Computed values

[r2SCAN] non-crystalline In-Ga oxide of metal composition In:Ga = 3:1, O atom (bonded to 4 In; 3.73 Å from the defect) at an O vacancy (charge +2; the missing O was bonded to 4 In; nearest metals In at 2.5 Å, In at 2.6 Å, In at 2.7 Å, In at 2.8 Å and Ga at 2.9 Å) (remark: not checked against measurements; a learned potential made the glass; without the cell's charged background, about 0.2 eV higher per unit of positive charge; with the core hole its sign may differ): initial-state O 1s binding-energy shift (relative to its element's mean in the defect-free film) = 0.26 eV, initial-state O 1s binding-energy shift (relative to the same atom without the defect) = 0.17 eV
[r2SCAN] non-crystalline Ga-Zn oxide of metal composition Ga:Zn = 2:1, O atom (bonded to 2 Ga and 1 Zn; 3.11 Å from the defect) at an O vacancy (charge 0; the missing O was bonded to 2 Ga and 1 Zn; nearest metals Ga at 1.4 Å, Ga at 1.6 Å, Zn at 2.4 Å, Ga at 3.1 Å and Ga at 3.3 Å) (remark: not checked against measurements; a learned potential made the glass; with the core hole its sign may differ): initial-state O 1s binding-energy shift (relative to its element's mean in the defect-free film) = 0.30 eV, initial-state O 1s binding-energy shift (relative to the same atom without the defect) = 0.05 eV
[r2SCAN] non-crystalline In-Ga oxide of metal composition In:Ga = 1:2, O atom (neighbours Ga at 1.96 Å (which has 5 O), Ga at 1.98 Å (5 O), In at 2.23 Å (5 O), In at 2.29 Å (5 O); 3.21 Å from the defect) at interstitial H (charge -1; as H on metal; nearest metals Ga at 1.8 Å, In at 2.1 Å, In at 2.4 Å, In at 3.3 Å and Ga at 3.5 Å) (remark: not checked against measurements; a learned potential made the glass; usually not the lowest form at this charge; includes a lasting rearrangement of the glass; without the cell's charged background, about 0.2 eV higher per unit of positive charge; with the core hole its sign may differ): initial-state O 1s binding-energy shift (relative to its element's mean in the defect-free film) = -0.41 eV, initial-state O 1s binding-energy shift (relative to the same atom without the defect) = -0.56 eV
[r2SCAN] amorphous InGaZnO4 of low density (5.24 g/cm³), O atom (of a hydroxyl; neighbours Zn at 1.91 Å (which has 3 O), Zn at 1.95 Å (4 O); H at 0.968 Å; 0.97 Å from the defect) at interstitial H (charge +1; as a hydroxyl; nearest metals Zn at 2.5 Å, Zn at 2.6 Å, Ga at 3.3 Å, Zn at 3.4 Å and In at 3.4 Å) (remark: not checked against measurements; a learned potential made the glass; includes a lasting rearrangement of the glass; without the cell's charged background, about 0.2 eV higher per unit of positive charge; with the core hole its sign may differ): initial-state O 1s binding-energy shift (relative to its element's mean in the defect-free film) = 0.01 eV, initial-state O 1s binding-energy shift (relative to the same atom without the defect) = 0.68 eV
[r2SCAN] non-crystalline In-Zn oxide of metal composition In:Zn = 5:1, O atom (bonded to 2 In and 1 Zn; 2.81 Å from the defect) at an O vacancy (charge 0; the missing O was bonded to 3 In; nearest metals In at 1.8 Å, In at 1.9 Å, In at 2.2 Å, Zn at 3.4 Å and Zn at 3.5 Å) (remark: not checked against measurements; a learned potential made the glass; it may ionize in a larger cell; includes a lasting rearrangement of the glass; with the core hole its sign may differ): initial-state O 1s binding-energy shift (relative to its element's mean in the defect-free film) = -0.59 eV, initial-state O 1s binding-energy shift (relative to the same atom without the defect) = 0.24 eV
[r2SCAN] non-crystalline Ga-Zn oxide of metal composition Ga:Zn = 5:1, O atom (bonded to 3 Ga; 3.91 Å from the defect) at interstitial H (charge -1; as a hydroxyl; nearest metals Ga at 2.3 Å, Ga at 2.4 Å, Ga at 2.6 Å, Ga at 2.7 Å and Zn at 3.1 Å) (remark: not checked against measurements; a learned potential made the glass; metals trap two of the electrons; without the cell's charged background, about 0.2 eV higher per unit of positive charge; with the core hole its sign may differ): initial-state O 1s binding-energy shift (relative to its element's mean in the defect-free film) = -0.42 eV, initial-state O 1s binding-energy shift (relative to the same atom without the defect) = -0.21 eV
[r2SCAN] amorphous oxide with a metal composition of In:Ga:Zn = 1:4:1, O atom (bonded to 2 Ga and 1 Zn; 3.52 Å from the defect) at an O vacancy (charge 0; the missing O was bonded to 3 Ga and 1 Zn; nearest metals Ga at 1.4 Å, Ga at 1.8 Å, Ga at 2.4 Å, Zn at 2.5 Å and Ga at 3.7 Å) (remark: not checked against measurements; a learned potential made the glass; with the core hole its sign may differ): initial-state O 1s binding-energy shift (relative to its element's mean in the defect-free film) = -0.66 eV, initial-state O 1s binding-energy shift (relative to the same atom without the defect) = -0.06 eV
[r2SCAN] amorphous In-Zn oxide (In:Zn = 1:2), O atom (bonded to 2 In and 2 Zn; 3.42 Å from the defect) at interstitial H (charge -1; as a hydroxyl; nearest metals Zn at 2.5 Å, Zn at 2.6 Å, Zn at 2.6 Å, In at 2.7 Å and In at 2.7 Å) (remark: not checked against measurements; a learned potential made the glass; it may ionize in a larger cell; metals trap two of the electrons, and in HSE06 such forms are almost never as stable as charge +1; includes a lasting rearrangement of the glass; without the cell's charged background, about 0.2 eV higher per unit of positive charge; with the core hole its sign may differ): initial-state O 1s binding-energy shift (relative to its element's mean in the defect-free film) = 0.23 eV, initial-state O 1s binding-energy shift (relative to the same atom without the defect) = 0.08 eV
[r2SCAN] amorphous oxide with a metal composition of In:Ga:Zn = 10:1:1, O atom (bonded to 4 In; to 3 In without the defect; 3.27 Å from the defect) at an O vacancy (charge 0; the missing O was bonded to 2 In and 1 Ga; nearest metals In at 1.7 Å, Ga at 1.8 Å, In at 2.6 Å, Zn at 3.7 Å and Ga at 3.8 Å) (remark: not checked against measurements; a learned potential made the glass; with the core hole its sign may differ): initial-state O 1s binding-energy shift (relative to its element's mean in the defect-free film) = -0.36 eV, initial-state O 1s binding-energy shift (relative to the same atom without the defect) = -0.04 eV
[r2SCAN] amorphous oxide with a metal composition of In:Ga:Zn = 2:3:1, O atom (bonded to 1 In and 2 Ga; 3.01 Å from the defect) at an O vacancy (charge +2; the missing O was bonded to 4 In; nearest metals In at 2.2 Å, In at 2.4 Å, In at 2.6 Å, Ga at 2.7 Å and In at 2.8 Å) (remark: not checked against measurements; a learned potential made the glass; without the cell's charged background, about 0.2 eV higher per unit of positive charge; with the core hole its sign may differ): initial-state O 1s binding-energy shift (relative to its element's mean in the defect-free film) = 0.41 eV, initial-state O 1s binding-energy shift (relative to the same atom without the defect) = 0.10 eV
[r2SCAN] non-crystalline In-Ga oxide of metal composition In:Ga = 2:1, O atom (bonded to 2 In and 2 Ga; 3.00 Å from the defect) at interstitial H (charge -1; as H on metal; nearest metals In at 1.8 Å, Ga at 2.5 Å, Ga at 2.8 Å, Ga at 2.9 Å and Ga at 3.0 Å) (remark: not checked against measurements; a learned potential made the glass; usually not the lowest form at this charge; includes a lasting rearrangement of the glass; without the cell's charged background, about 0.2 eV higher per unit of positive charge; with the core hole its sign may differ): initial-state O 1s binding-energy shift (relative to its element's mean in the defect-free film) = 0.91 eV, initial-state O 1s binding-energy shift (relative to the same atom without the defect) = 0.04 eV
[r2SCAN] amorphous oxide with a metal composition of In:Ga:Zn = 4:1:1, O atom (bonded to 3 In; 3.78 Å from the defect) at an O vacancy holding two H (charge +2; as one H on metal and a hydroxyl; the missing O was bonded to 3 In and 1 Zn; nearest metals In at 2.1 Å, In at 2.3 Å, Zn at 2.3 Å, In at 2.6 Å and Ga at 3.3 Å) (remark: not checked against measurements; a learned potential made the glass; without the cell's charged background, about 0.2 eV higher per unit of positive charge; with the core hole its sign may differ): initial-state O 1s binding-energy shift (relative to its element's mean in the defect-free film) = -0.57 eV, initial-state O 1s binding-energy shift (relative to the same atom without the defect) = 0.24 eV